Simulation summary

We ran r2SCAN+rVV10 shifted to the HSE06 gap on C22H16N2O (P1) and found that its refractive index in the long-wavelength limit is 1.85, its high-frequency dielectric constant ε∞ is 3.42, its refractive index at a wavelength of 589 nm is 1.91, its long-wavelength birefringence is 0.095, its optical anisotropy Δn (589 nm) is 0.112 and its Abbe's number is 17.